Simulation summary

When tetragonal Al2 P4 Si1 Zn1 [I4̄2m] (using the ZnGa₂SiP₄ cell parameters) is calculated with B3LYP+SOC (remark: without LO-TO splitting), the highest-frequency Γ mode without LO–TO splitting is 464 1/cm.